Computed values

Q: What does r2SCAN+rVV10 give for AlN(10-10), with one NH2 on each top Al and one H on each top N, after replacing 4.3 NH2 per nm² by Cl (surface unit cell of 0.93 nm²)?
A: The number of broken back bonds per cell is 0.0.

Q: What does B2GP-PLYP-D3(BJ)//ωB97X-D3(BJ) give for the gas-phase bond fission of In(SiCl<sub>3</sub>)Cl<sub>2</sub> yielding In(SiCl<sub>3</sub>)Cl + Cl (remark: not checked against measurements)?
A: The BDE(0 K) is 3.74 eV.

Q: What does HSE give for a Cr<sub>Hf</sub> center in m-hafnium oxide (remark: less sure for a partly filled d or f shell; the host's gap may be too narrow; this method missed its lab check)?
A: The E(+/0) - E<sub>VBM</sub> is 0.71 eV, the E<sub>CBM</sub> - E(+/0) is 4.97 eV, the E(0/-) - E<sub>VBM</sub> is 1.46 eV, the E<sub>CBM</sub> - E(0/-) is 4.22 eV, the E(-/2-) - E<sub>VBM</sub> is 4.52 eV and the E<sub>CBM</sub> - E(-/2-) is 1.16 eV.

Q: What does r2SCAN ΔSCF on r2SCAN+rVV10 geometries give for a surface Ni atom (bonded to 6 Al and 4 Ni, and to C of the adsorbate; level with the adsorbate-free surface's top heavy atom; one of 2 alike) beside intact adsorbed Mo(CO)6 on NiAl(110) (clean surface) (adsorbed at an areal density of 1.08/nm²) (remark: its lab check passed, but had no case like this; at best metastable, as a reacted form is lower)?
A: The binding energy of the Ni 2p3/2 photoemission line (zero at the Fermi level, calibrated using one measured line) is 853.61 eV, the Ni 2p3/2 binding energy shift relative to the substrate peak is 0.73 eV, the ΔBE_initial(Ni 2p3/2) vs. substrate peak is 0.72 eV and the Ni 2p3/2 XPS shift due to final-state effects, measured from the substrate's own peak is 0.01 eV.

Q: What does r2SCAN+rVV10 give for a free-standing (011) slab of polar orthorhombic (Pca21) Hf<sub>0.5</sub>Zr<sub>0.5</sub>O<sub>2</sub> with 8 cation layers (alternating hafnium and zirconium planes, polar c axis, lattice relaxed in the film plane, areas taken as cut, both faces bare and named by the polarization as cut) (remark: not checked against measurements; the film left that phase as it relaxed, and what it became depends on the search)?
A: The layer-resolved ECoN, cation layer 7 from the positive (P+) polar surface is 6.7 and the layer-resolved ECoN, cation layer 8 from the positive (P+) polar surface is 5.9.

Q: What does transition-state theory on rev-vdW-DF2//r2SCAN+rVV10 give for the reaction O-H* + SiMe3(NMe2) → O-SiMe3* + HNMe2 (SiMe3(NMe2) = (dimethylamino)trimethylsilane) on amorphous Si<sub>2</sub>N<sub>2</sub>O surface model with NH<sub>2</sub>, OH and NH groups at respective areal densities of 1.7, 3.4 and 3.4 nm⁻² (cell footprint 1.18 nm², gas pressure set to 10 Pa) (remark: this method missed its lab check on sticking probabilities; its edge-sharing tetrahedra may be unusually reactive; one patch of a glass that a learned potential made; the slab has a lower form)?
A: The log10 of the net turnover frequency in s⁻¹ at 150 °C, neglecting competing reactions is -1.0, the log10 of the net turnover frequency in s⁻¹ at 250 °C, neglecting competing reactions is -1.3, the log10 of the net turnover frequency in s⁻¹ at 350 °C, neglecting competing reactions is -1.5 and the log10 of the net turnover frequency in s⁻¹ at 450 °C, neglecting competing reactions is -1.6.

Task: estimate the HSE06-D3(BJ)//r2SCAN+rVV10 result for a neutral S atom on C's site in (000-1) face of 4H-SiC terminated by hydrogen (0.98 nm² surface cell) (remark: includes a rearrangement of the surface; its k-points omit Γ, so the gap may be too wide).
Answer: calculated gap of the thin slab with its surface states (with S in the third atomic layer) 1.34 eV, highest occupied level of the slab (with S in the third atomic layer, relative to vacuum) -1.83 eV, lowest unoccupied level of the slab (with S in the third atomic layer, relative to vacuum) -0.49 eV, calculated gap of the thin slab with its surface states (with S in the fifth atomic layer) 1.01 eV, highest occupied level of the slab (with S in the fifth atomic layer, relative to vacuum) -1.70 eV and lowest unoccupied level of the slab (with S in the fifth atomic layer, relative to vacuum) -0.69 eV

Task: estimate the HSE result for polar orthorhombic (Pca21) Hf<sub>0.5</sub>Zr<sub>0.5</sub>O<sub>2</sub> with Sc on 3.12% of the cation sites and P on 3.12% of the cation sites (zero stress, single Hf<sub>15</sub>Zr<sub>15</sub>ScPO<sub>64</sub> SQS, single domain, axis 1 ∥ long axis, axis 3 ∥ P (fluorite reference)) (remark: not checked against measurements).
Answer: piezoelectric coefficient e<sub>33</sub> -1.26 C m⁻², piezoelectric coefficient e<sub>31</sub> -2.12 C m⁻², piezoelectric coefficient e<sub>32</sub> -1.65 C m⁻², piezoelectric coefficient e<sub>15</sub> -0.30 C m⁻² and piezoelectric coefficient e<sub>24</sub> 0.54 C m⁻²

Task: estimate the transition-state theory on ωB97M(2)//PBE0-D3(BJ) result for the gas-phase reaction CaCp2 + H2O → CaCp(OH) + CpH (remark: not checked against measurements; the saddle lies below the separated products; the barrier from the reactants' complex may be much higher).
Answer: log10 k<sub>eff</sub> (s⁻¹) per molecule at 100 Pa co-reactant pressure and 200 °C 0.3, log10 k<sub>eff</sub> (s⁻¹) per molecule at 100 Pa co-reactant pressure and 300 °C 0.8 and log10 k<sub>eff</sub> (s⁻¹) per molecule at 100 Pa co-reactant pressure and 400 °C 1.2

Task: estimate the r2SCAN+rVV10//rev-vdW-DF2 result for SiF<sub>3</sub>CH<sub>3</sub>_ads on iridium (111) (remark: the same calculation in rev-vdW-DF2 missed its lab check).
Answer: adsorption energy E<sub>ads</sub> (negative = bound) -0.43 eV and E<sub>f</sub> (vs. CH<sub>4</sub>(g), SiH<sub>4</sub>(g), HF(g), H<sub>2</sub>(g)) -4.54 eV

Q: What does ωB97M-V//ωB97X-D3(BJ) give for the gas-phase dissociative electron attachment e⁻ + AlH(NMe2) → Al(NMe2) + H⁻ (remark: not checked against measurements)?
A: The thermodynamic threshold energy at 0 K is 0.86 eV.

Q: What does r2SCAN+rVV10 give for the reaction Si-C + H2 → Si-H + H-C of one molecule with one Si-C bond in H-containing amorphous SiOCN (11 at.% H, simulated as Si<sub>40</sub>O<sub>40</sub>N<sub>18</sub>C<sub>10</sub>H<sub>14</sub>) (at one 1.93 Å bond picked as typical, with the attacked Si bonded to 1 O, 1 N and 2 C, and the leaving C to 4 Si at angles of 102°, 107° and 113° to the bond) (remark: the glass is a bond-switching model; other bonds change too)?
A: The zero-point correction to E<sub>TS</sub>, with the free gas and the empty glass as reference is 0.16 eV.